La8Pt8H (Cmm2), spin-unpolarized
functional: DFT (r2SCAN)
atomic volume: 23.9 Å3/atom